Crystal, Space group, Theory, Compression modulus [GPa]
monoclinic Cu2ZnSnS2Se2, "C2, monoclinic", PET-OMAD-S (machine-learned potential), 69